Computed values

1. crystalline TaZrC2/amorphous HfO2 stack, interfacial oxygen 2 nm⁻²: r2SCAN with HSE06 band edges (remark: a learned potential made the glass; doubtful) E_F − E_v at the interface 3.026 eV
2. Se substituting for Si at the TiSi(001)/Si(111) interface, 1.95×10¹⁴ per cm²: HSE06 hybrid DFT (remark: the contact is strongly strained; a lone dopant may differ; an idealized interface; the same calculation in r2SCAN failed its lab check) site energy w.r.t. the main interface site (substitutional, bulk-like Si) 1.80 eV, energy at the substitutional site in the third Si atomic layer relative to the main interface site 1.43 eV, energy difference ΔE for Si-site substitution in the first TiSi atomic layer, measured from the main interface site 0.00 eV, site energy when replacing silicon in the interior of TiSi, with the main interface site taken as zero 1.04 eV
3. Sr(111) on SrHfO3(001) (orthorhombic perovskite structure): r2SCAN+rVV10 with HSE06 band edges E_c − E_F at the interface 0.85 eV
4. tetragonal CuInSe2(110)/tetragonal Ga2AsP(100) [zincblende (110)]: r2SCAN+rVV10 with HSE06 band edges (remark: not checked against measurements) valence band offset (CuInSe2 relative to Ga2AsP) -0.11 eV, conduction band offset (CuInSe2 relative to Ga2AsP) -1.13 eV
5. 4H-SiC with an amorphous MgZrO3 overlayer: dielectric-dependent PBE0 (remark: a learned potential made the glass) computed band gap of the dielectric 5.963 eV
6. C substituting for Si at the Si(001)/SiO2 interface (dimer-containing model), 0.42×10¹⁴ per cm²: r2SCAN meta-GGA (remark: an idealized interface; this method failed its lab check) energy of segregation from the silicon interior to the interface -0.84 eV, electron potential energy step due to the dopant, SiO2 side minus Si side 0.01 eV
7. Au3In on 4H-SiC(0001): r2SCAN with HSE06 band edges (remark: this method failed its lab check) E_c − E_F at the interface 1.62 eV, E_F − E_v at the interface 1.52 eV
8. GeS on InSe: r2SCAN+rVV10 with HSE06 band edges (remark: this method failed a lab check: barrier for holes) valence band offset (InSe relative to GeS) -0.967 eV
9. Ta2Ni/AlGaN2(0001) Schottky junction: r2SCAN with HSE06 band edges (remark: this method failed its lab check) E_c − E_F at the interface 1.22 eV, E_F − E_v at the interface 2.96 eV
10. GaAs/GaAs0.75Sb0.25, coherently strained to (001)-oriented GaAs: HSE06 + SOC conduction band offset (GaAs0.75Sb0.25 relative to GaAs) 0.021 eV, valence band offset (GaAs relative to GaAs0.75Sb0.25) -0.384 eV, computed energy gap of GaAs 1.304 eV, computed energy gap of GaAs0.75Sb0.25 0.941 eV
11. NbC/β-Ga2O3(001) Schottky junction: r2SCAN meta-GGA interface energy E_int 1.42 J/m^2
12. tetragonal VNi3(101)/orthorhombic PdSe2(001) interface: r2SCAN+rVV10 closest atomic contact across the interface 2.23 Å, interfacial dipole energy -1.03 eV
13. P63/mmc Ta3AlC2(0001) on R-3 La4Ti3O12(0001): r2SCAN+rVV10 (remark: this method failed a lab check: work of separation) work of separation W_sep 2.24 J/m^2
14. cubic TiW(111) [bcc (111)]/antifluorite Na2Te(111): r2SCAN+rVV10 with HSE06 band edges (remark: this method failed a lab check: a barrier's change between two metals on one substrate) E_c − E_F at the interface 0.12 eV, E_F − E_v at the interface 2.60 eV
15. orthorhombic YF3(111)/cubic CdTe(110): r2SCAN+rVV10 with HSE06 band edges valence band offset (YF3 relative to CdTe) -5.59 eV, conduction band offset (YF3 relative to CdTe) 3.43 eV
16. chalcopyrite MgGeAs2(110)/tetragonal CdGeAs2(110): r2SCAN+rVV10 with HSE06 band edges (remark: not checked against measurements) valence band offset (MgGeAs2 relative to CdGeAs2) -0.38 eV, conduction band offset (MgGeAs2 relative to CdGeAs2) 0.68 eV
17. Al0.3125Ga0.6875P/Al0.125Ga0.875P on Al0.125Ga0.875P(110): HSE06 + SOC conduction band offset (Al0.125Ga0.875P relative to Al0.3125Ga0.6875P) 0.123 eV, valence band offset (Al0.3125Ga0.6875P relative to Al0.125Ga0.875P) -0.107 eV, computed energy gap of Al0.3125Ga0.6875P 2.219 eV, computed energy gap of Al0.125Ga0.875P 2.235 eV
18. rhombohedral Y2C(0001)/cubic CdTe(110) interface: r2SCAN+rVV10 closest atomic contact across the interface 3.06 Å, interfacial dipole energy -0.25 eV
19. Ni2Si on Si(110), with segregated Sn: r2SCAN meta-GGA interface energy E_int 1.11 J/m^2
20. HfSi2 on Si(001), with segregated H: r2SCAN with HSE06 band edges (remark: this method failed its lab check) E_c − E_F at the interface 0.23 eV, E_F − E_v at the interface 0.89 eV
21. Rh(001) on ZrSiO4(101) (zircon structure): r2SCAN+rVV10 with HSE06 band edges E_c − E_F at the interface 3.18 eV
22. Cu3Au(111) on NaF(001) (rock salt structure): r2SCAN+rVV10 with HSE06 band edges E_c − E_F at the interface 4.16 eV
23. trigonal PtSe2(0001)/orthorhombic SrV2O6(100) interface: r2SCAN+rVV10 (remark: this method failed a lab check: work of separation) work of separation W_sep 0.18 J/m^2
24. Mo(110) on a CaTiO3(001) substrate: r2SCAN+rVV10 vertical distance across the interface 1.44 Å